Computed values

Task: estimate the rev-vdW-DF2 result for the Zr<sub>Ru</sub> defect in rutile-type O<sub>2</sub>Ru (12.5% Zr).
Answer: density of electronic states g(E) within roughly 0.4 eV on either side of the Fermi level 0.637 states/eV per atom